First-principles data

phosphorus–krypton neutral-atom pair in isolation, lowest electronic state found, relative to the separate atoms | scalar-relativistic r2SCAN (remark: not checked against measurements) | interaction potential at an internuclear distance of 0.5 Å 1105.3 eV | interaction potential at an internuclear distance of 0.6 Å 621.2 eV | interaction potential at an internuclear distance of 0.7 Å 375.3 eV | interaction potential at an internuclear distance of 0.8 Å 243.5 eV | interaction potential at an internuclear distance of 0.9 Å 165.4 eV | interaction potential at an internuclear distance of 1 Å 113.3 eV